Simulation summary

r²SCAN run on Ti2TcCo in Fm-3m finished: atomic volume = 14 Å³/atom
G0W0@r²SCAN run on Li2BaPt in Pmmn, start: r²SCAN finished: G0W0 electron lifetime at 2 eV = 3.2 fs, electron IMFP at 2 eV (G0W0) = 1.03 nm, electron IMFP at 5 eV (G0W0) = 0.4 nm
r²SCAN run on Ag4Te5S in Pmmn finished: atomic volume = 28 Å³/atom
r²SCAN run on Dy3Cu3Sb4(411) surface in I-43d finished: specific surface energy = 1.1 J m-2